Calculated properties

[HSE06] near-interfacial V_O defect with one N atom added, a-Al2O3 on a-InGa3Zn2O8, distance from interface 2 into the amorphous InGa3Zn2O8: 0.8 Å (remark: one site in one model; shallow levels aren't counted; the passivant doesn't stay bonded at the defect; includes a wider rearrangement of the stack; a more oxidized form may be more stable): q(E_F = E_VBM), a-InGa3Zn2O8 = 5 e
[RPBE//rev-vdW-DF2] elementary step SiH2Cl2* → SiH2Cl* + Cl* on the Cl-precovered (9.2 per nm²) Si-terminated TaSi2(10-12) surface, periodic surface cell of 1.53 square nanometres (remark: the layer has a lower arrangement that the search missed; the surface itself rearranges; counts from the reactant's rearranged layer; the top may be too high, as its layer is in a higher form than the reactant's; may include a further rebuilding of the surface; the layer is metastable; only an estimate, as no saddle converged): transition-state energy referenced to the vapor-phase reactant = 4.21 eV
[HSE06 ΔSCF on r²SCAN geometries] 4H-SiC in P63mc, Sc on Si's site next to interstitial C, 4H polytype, charge -1, on the Si site with 4 C at 1.88 to 1.89 Å and the C site with 4 Si at 1.89 Å, atom: C with 1 C at 1.35 Å, 1 Si at 1.72 Å and 1 Sc at 2.10 Å, part of the defect (remark: such values missed their lab check): C 1s binding energy minus its site-averaged value in the defect-free lattice = -0.12 eV
[r²SCAN+rVV10] amorphous SiO2 with 1.4 free OH per nm², etch step (*O)3Si(OH) + HF(g) + NH3(g) → (*O)2SiF(OH) + *OH + NH3(g) (HF breaking the Si-O back bond, with NH3 as the proton's relay), at the Si that starts bonded to O at 1.62, O at 1.64, O at 1.64 and O at 1.66 Å, whose 1.66 Å bond breaks, 1.45 nm² cell (remark: one patch of a glass that a learned potential made; one site of one small amorphous model; the surface is metastable, as it has a lower form): length of the new silicon–fluorine bond in the reaction product = 1.59 angstrom, length of the new oxygen–hydrogen bond in the reaction product = 0.96 angstrom
[r²SCAN+rVV10] amorphous Al3O3N network, reaction Al-O + HCl → Al-Cl + H-O of one molecule with one Al-O bond, at one 1.83 Å bond picked as typical, with the attacked Al bonded to 4 O and 1 N, and the leaving O to 3 Al at angles of 114° and 129° to the bond, before the molecule comes (remark: a learned potential made the glass): net charge on the attacked Al by Bader partitioning = 2.49 e, Bader charge of the leaving oxygen = -1.67 e
[r2SCAN] low-density amorphous InGaZnO4 (5.24 g/cm³), nearest metal to an H on metal at an O vacancy holding two H (charge 0) (remark: such values missed their lab check; a learned potential made the glass; some sites include a lasting rearrangement of the glass): mean absolute ⁷¹Ga NQCC (C_Q) across 9 sites where that atom is Ga = 17.0 MHz, minimum absolute ⁷¹Ga quadrupolar coupling constant C_Q among 9 sites where that atom is Ga = 12.2 MHz, ⁷¹Ga nuclear quadrupole coupling constant C_Q (largest absolute value, 9 sites with Ga in that position) = 26.5 MHz, SD (1σ) of absolute ⁷¹Ga C_Q values (9 Ga sites) = 5.2 MHz
[r²SCAN+rVV10] Zn cluster with 6 atoms on Cu(100), most stable 3D or vertical isomer: smallest Zn-Zn separation within the cluster = 2.50 angstrom, closest contact with a surface Cu atom = 2.41 angstrom, cluster charge by Bader (QTAIM) partitioning = 0.57 e, total Hirshfeld spin moment of the cluster = 0.0 μ_B, cluster/support interaction energy with the isolated cluster kept at its adsorbed geometry (positive for attraction) = 9.00 eV
[r²SCAN on HSE06 geometries] m-ZrO2, N atom occupying an O lattice site adjacent to a Ge atom occupying a Zr lattice site (NO–GeZr), charge 0, spin 1/2, on the O site with 3 Zr at a mean 2.09 Å, about C1 symmetry, nucleus: O with 3 Zr at 2.05 to 2.17 Å, 2.81 Å from the atom with the most spin (remark: this charge is never the stable one): ¹⁷O NQCC = 0.65 MHz, Voronoi spin population of the atom = 0.035 electrons
[binary-encounter-Bethe (BEB) theory on G0W0 levels//ωB97X-D3(BJ)] gaseous SiCl2(NMe3), name: dichloro(trimethylamine)silicon (remark: not checked against measurements): total electron ionization cross section at 70 eV = 22.1 Å², total electron ionization cross section at 100 eV = 21.1 Å², total electron ionization cross section at 200 eV = 16.2 Å², total electron ionization cross section at 500 eV = 9.29 Å², total electron ionization cross section at 1000 eV = 5.57 Å²
[r²SCAN on HSE06 geometries] diamond-cubic Ge, substitutional Cd dopant (CdGe), at the measured lattice, charge -1, spin 1/2, about Cs symmetry, nucleus: Ge with 4 Ge at 2.45 Å, 3.93 Å from the atom with the most spin, mean of 2 alike (remark: probably depends on the cell's size; sensitive to the k-mesh; the isotropic part lacks core polarization): ⁷³Ge isotropic HF parameter a = -5.09 MHz, ⁷³Ge dipolar hyperfine constant T (A∥ = a_iso + 2T) = -2.07 MHz
[LDA] (Zn, Ti) co-doped layered hexagonal AlN with 8.33% Zn and 8.33% Ti on the cation sites, layers held flat, +2% biaxial strain relative to the wurtzite phase's (0001) plane, one Al40Zn4Ti4N48 SQS cell (remark: not checked against measurements): unit-cell dimension a = 3.182 angstrom, c-axis lattice parameter = 4.315 angstrom
[PBEsol on r²SCAN geometries] VN in P-6m2, Nb on V's site, rich limits set by the pure elements or spontaneous vacancies, ignoring other compounds (remark: not checked against measurements): solution energy of Nb under V-rich conditions, relative to bulk Nb = 0.72 eV, solution energy of Nb under N-rich conditions, relative to bulk Nb = -2.04 eV
[r2SCAN] wurtzite AlN in P63mc, Be on Al's site next to Ge on Al's site, charge 0: net Bader charge of one nitrogen atom located 1.1 Å from the centre of the defect = -2.10 e, net Bader charge of one nitrogen atom located 2.1 Å from the centre of the defect = -2.14 e, 2-atom average of the N net atomic charge (Bader) at 2.4 Å from the defect center = -2.41 e, 2-atom average of the Al net atomic charge (Bader) at 2.7 Å from the defect center = 2.41 e, 2-atom average of the N net atomic charge (Bader) at 3.0 Å from the defect center = -2.15 e, net Bader charge of one nitrogen atom located 3.2 Å from the centre of the defect = -2.41 e
[HSE06] monoclinic HfO2 in P21/c, F on O's site next to Lu on Hf's site, charge +1, spin 1/2, on the O site with 3 Hf at a mean 2.08 Å, about C1 symmetry, nucleus: Lu with 6 O at 2.14 to 2.38 Å and 1 F at 2.22 Å, part of the defect, 2.38 Å from the atom with the most spin: Voronoi spin population of the atom = 0.003 electrons, local s-channel spin population (PAW-sphere projection) = -0.001 electrons, N_p↑ − N_p↓ in the atom's PAW sphere = 0.001 electrons, d-orbital spin population in the atom's PAW sphere = -0.001 electrons, f-orbital spin population in the atom's PAW sphere = 0.004 electrons
[HISS] a Si vacancy near the interface of nitrided SiO2 on the polar faces of 4H-SiC, 3.8 Å into the 4H-SiC from interface 2, the C face, (000-1), of 4H-SiC against nitrided SiO2, at a site bonded to 4 C, Fermi level at the VBM of 4H-SiC, against Si (remark: one site in one model; the defect moves or rebonds away from this site; its rebonding leaves an atom further out short of a bond; not checked against measurements): formation energy of the defect with charge q = +2 = 4.05 eV, formation energy of the defect with charge q = +1 = 5.42 eV
[r2SCAN] CaF2 in Fm-3m, O migration by the interstitial mechanism, path: the lowest for long-range travel, charge 0 (remark: a rival form or path lies close; not checked against measurements): migration energy E_m at ΔV/V_0 = -1.5% (hydrostatic) = 0.397 eV, migration energy E_m at ΔV/V_0 = +1.5% (hydrostatic) = 0.292 eV, migration energy at -2% biaxial strain in the (001) plane for the most favorable orientation = 0.399 eV, migration energy at +2% biaxial strain in the (001) plane for the most favorable orientation = 0.225 eV, diffusion barrier for the most favourable orientation under uniaxial [110] loading, strain -1% = 0.338 eV, diffusion barrier for the most favourable orientation under uniaxial [110] loading, strain +1% = 0.323 eV
[r²SCAN+rVV10] bare cubic TaN(100), distorted, O atom (bonded to 2 Ta of the surface) of adsorbed atomic O, coverage 0.65 per nm² (remark: the thin slab distorts; the surface is metastable, as it has a lower form; a lower magnetic state wasn't used; a bond of the surface opens): length of the O-Ta bond to the substrate = 1.94 angstrom, vertical offset Δz from the highest non-H atom of the pre-adsorption surface = 1.4 angstrom
[ωB97X-D3(BJ)] encounter complex in the gas-phase silyl-transfer reaction between ScBr3 and SiHCl3 yielding Sc(SiCl3)Br2 and HBr, 2S+1 = 1: hydrogen–bromine distance for the bond that the reaction forms = 3.14 angstrom, H-Br MBO (bond formed on reaction) = 0.00
[ωB97M-V/SMD//B3LYP-D4] wet-etch step in which F⁻(aq) cleaves the Si-Si bond of SiF3-Si(SiH3)(GeH3)2 (cluster model of SiGe), associative attack at 1 molar etchant, with 3 more water molecules included explicitly (remark: this method missed its lab check; in ωB97M-V/SMD it lies below a neighboring minimum, so is no barrier from that side): ΔG_TS4 relative to the sum of the isolated reactants (H transfer, T = 25 °C) = 0.9 kJ/mol
[r²SCAN with HSE06 band edges] ordered In0.5Al0.5P in P-4m2, Cu atom occupying an In lattice site (CuIn), under the most favourable growth conditions for the dopant, Δμ_Cu = -0.08 eV and Δμ_In = -0.54 eV relative to the elemental phases (remark: the defect may not keep this charge in a larger cell; not checked against measurements): defect formation energy at the valence band maximum (q = +1) = 1.87 eV
[DD-r²SCAN] ordered Hf0.5Zr0.5O2 in Pc, H in an interstitial position adjacent to a Ta atom occupying a Hf lattice site (H_i–Ta_Hf), spin state with total moment 1 μB for defect charge -1 and 0 μB for defect charge -2, metastable form of the defect at charge -1 (remark: a lower electronic state was found; the host also self-traps holes; such values missed their lab check): PL FWHM (0 K, hole capture, initial charge -2) = 0.48 eV
[HISS] an N vacancy with added H near the interface of Si3N4 on Si(001), 2.1 Å into the amorphous Si3N4 from interface 1 (remark: one site in one model; one charge is only metastable; includes a wider rearrangement of the stack; its rebonding leaves an atom further out short of a bond; the defect moves or rebonds away from this site; its depth differs with its charge; the same calculation in HSE06 missed its lab check): (0/-2) charge transition level above the Si VBM = 2.34 eV, (-1/-2) charge transition level above the Si VBM = 1.95 eV
[rev-vdW-DF2] bare GaN(10-10) surface, ordered monolayer of the phosphonic acid C11H23O3P (R-PO(OH)2 → RPO3H* + H*, R = undec-10-enyl, H* on a surface anion), 3.04 molecules/nm², 1 per cell (remark: this kind of calculation missed its lab check; such changes were mostly too negative; protons moved, so the layer isn't quite the equation's product): surface-dipole contribution to the work function change on coating (vacuum-level step, no band bending) = 0.68 eV
[rev-vdW-DF2] NiHCl* → NiCl* + H* on the Al-terminated Ni2Al3(10-11) surface (remark: this method missed its lab check): E_TS − E_IS, with the adsorbed reactant as initial state = 0.41 eV
[rev-vdW-DF2] AbbA BcA-stacked SnSSe/GaSe heterobilayer with SnSSe on top (S-Sn-Se from the bottom), sites labeled bottom to top, uppercase for anions and lowercase for cations, strained to the same lattice parameter (remark: not checked against measurements): potential step ΔV (upper minus lower vacuum) = 136.7 mV, ω_shear (rigid layers) = 16.4 cm^-1, wavenumber of the rigid-layer breathing mode = 27.8 cm^-1
[rev-vdW-DF2//r²SCAN+rVV10] sphalerite-type ZnS(110), clean surface, etch step (*Br)(*SH)2ZnBr → the surface without it + ZnBr2(g) (ZnBr2 leaving; once the site has reacted with 2 HBr), in-plane supercell area: 1.22 nm2 (remark: not checked against measurements): ΔE to the separated products = 0.98 eV
[r2SCAN] a-Ga-Zn-O (cation ratio Ga:Zn = 1:2), O atom (bonded to 1 Ga and 2 Zn; 1.67 Å from the defect) at interstitial H (charge +1; as a hydroxyl; nearest metals Zn at 2.4 Å, Ga at 2.4 Å, Zn at 2.5 Å, Zn at 2.7 Å and Ga at 2.9 Å) (remark: not checked against measurements; a learned potential made the glass; without the cell's charged background, about 0.2 eV higher per unit of positive charge; with the core hole its sign may differ): initial-state ΔBE(O 1s) vs. the O mean in the defect-free film = -0.20 eV, change in the atom's initial-state O 1s binding energy on introducing the defect = 0.25 eV
[r²SCAN+rVV10//rev-vdW-DF2] CHOH on CH3/Ru(0001) at a precoverage of 5.9 CH3/nm², periodic surface cell of 1.02 square nanometres (remark: the same calculation in rev-vdW-DF2 missed its lab check on clean surfaces; an adsorbed state may be short-lived): formation energy relative to CH4(g), H2O(g) and H2(g) = 1.53 eV, ΔΔE_ads vs. clean surface (positive = weaker binding) = 0.33 eV
[transition-state theory on rev-vdW-DF2 on r²SCAN+rVV10 geometries] one Se atom on free-standing graphene with a single C vacancy whose 3 rim atoms are replaced by N (remark: not checked against measurements; bonds of the sheet break open; the atom probably desorbs more easily than it passes; rough, by a factor of ten or more; no tunnelling): log10 of the jump frequency in s⁻¹ from the landing site over the through-membrane barrier at 25 °C = -48.2, log10 of the jump frequency in s⁻¹ from the landing site over the through-membrane barrier at 400 °C = -14.6
[r²SCAN+rVV10] shorted FeCAP made of (001)-oriented Pca21 Hf0.5Zr0.5O2 and W(110) electrodes, 8 cation planes thick, ordered, bcc W electrode strained to the film, abrupt single-domain, cubic fluorite reference for P, outermost cation plane at the top interface fully replaced by V, 1/2 O excess per outermost cation there, P oriented away from the top interface (remark: not checked against measurements; sensitive to spin): change in electron barrier height at the top interface relative to the stoichiometric interface = 0.48 eV
[r2SCAN] Se2 W1, recoiling Se atom, 2H, atom with 3 W neighbours, 150-atom supercell, 0 K, lattice constants from r2SCAN+rVV10, PKA direction ≈3° from [0001], 47° from the direction to a bonded neighbour, path passing 0.2 Å from the Se atom 3.3 Å along it, one MD run with a 42.8 eV PKA (remark: not checked against measurements): excess potential energy ΔE_pot over the pristine lattice at the trajectory's highest-energy snapshot = 32.88 eV
[ωB97M-V/SMD//B3LYP-D4] the aqueous cleavage of the Ti-N bond of Ti(OOH)(OH)2-NHTi(OH)3 (a cluster model of titanium nitride in peroxide) by acid hydrolysis with H3O⁺, 3 further explicit waters, etchant at 1 mol/L, hydrolysis (remark: this method missed its lab check; includes the metal's uptake of water; the metal may hold too few waters; forms with a further bridge, which can be much lower, were left out): electronic energy ΔE of the prereaction complex referenced to the free reactants = -116.9 kJ/mol, ΔE_elec(TS, Ti–N cleavage) vs. separated reactants = -85.5 kJ/mol, electronic energy of the product complex relative to the isolated reactants = -192.3 kJ/mol